Calculated properties

With DFT (PBE), we obtain for a 2D form of NbSe₄SnTa₂Te₄ (remark: doubtful: the cell and its end members may not have kept one structure) an energy of mixing from TaNbTe2Se2 and TaSnTe2Se2 as such sheets of 45.44 meV/atom.
Calculations on a neutral native antimony interstitial in Bi₃GeSbTe₇ (space group #156) (36-atom cell, from the pure elements) with DFT-LDA (remark: doubtful: it includes the strain energy of another functional's geometry) yield a formation energy of 1.3 eV.